{"formula": "diffusion of S along the fcc Ir Σ5 (210)[001] symmetric tilt GB", "xc": "r²SCAN", "remark": "this method missed its lab check", "segregation energy from its most stable site in bulk Ir (negative if bound) [eV]": -1.98}